Li2BaSe2 (#139) by DFT (r2SCAN) → distance to the convex hull 31 meV/atom, E_coh 3.83 eV per atom, volumetric mass density 4.44 g cm⁻³
BaSrGaAl (#38) by DFT (r2SCAN) → bulk modulus B_0 25 GPa
CuCrGeS4 (Imma) by r2SCAN shifted to the HSE06 gap → computed E_onset − E_g 0.11 eV, photon energy at which the direct absorption coefficient reaches 10 μm⁻¹ 2.03 eV, α_direct at λ = 589 nm 12 per μm, limiting efficiency of a 0.5-micrometre-thick solar cell based on the direct absorption spectrum 23.4 %
C3H10Mn2N2Se2 (#36) by r2SCAN+rVV10 → effective electron mass in the c direction 1.3 m_e, electron effective mass along b 3.1 m_e
RaCuSi2O6 (#139) by r2SCAN+U → distance to the convex hull 0.0 meV/atom, volumetric mass density 5.10 g cm⁻³, DFT+SOC formation energy -2.759 eV per atom
CsScGeBr6 (#149) by r2SCAN+rVV10 → principal component of the electric field gradient at the cesium site -5.54 ×10²¹ V/m², asymmetry parameter of the electric field gradient at Cs 0.00, unsigned quadrupole coupling constant (QCC) of Cs 0.460 MHz, max. NQR freq. (Cs) 0.099 MHz, principal component of the electric field gradient at the scandium site -0.184 ×10²¹ V/m², asymmetry parameter of the electric field gradient at Sc 0.00
Sr2PtGa3Al4 (#115) by DFT (r2SCAN) → bulk modulus B_0 69 GPa
ScTi3 (#194) by DFT (r2SCAN) → absorptive part of the interband relative permittivity at 3 eV 15, absorptive part of the interband relative permittivity at 5 eV 5.8
Cs3Na2UCl9 (P-3m1) by r2SCAN+U → per-atom electron population of the occupied Cs(5p) states 6.0, VBM-referenced center of mass of the occupied Cs 5p partial DOS -6.68 eV, per-atom electron population of the occupied U(6d) states 2.2, per-atom electron population of the occupied U(5f) states 2.8, VBM-referenced center of mass of the occupied U 5f partial DOS -0.83 eV, per-atom electron population of the occupied Cl(3p) states 5.6
CdMnPa2O8 (C2) by DFT (r2SCAN) → formation energy per atom -2.9 eV per atom
NiRh2Ir (#139) by DFT (r2SCAN) → ⟨V_Bader⟩(Ni) 9.9 Å³, ⟨V_Bader⟩(Rh) 13.5 Å³, ⟨V_Bader⟩(Ir) 15.6 Å³
Cu9SbAs2S12 (#121) by DFT (r2SCAN) → mean Bader charge on copper atoms 0.56 e, mean Bader charge on antimony atoms 1.46 e, mean Bader charge on arsenic atoms 0.99 e, mean Bader charge on sulfur atoms -0.71 e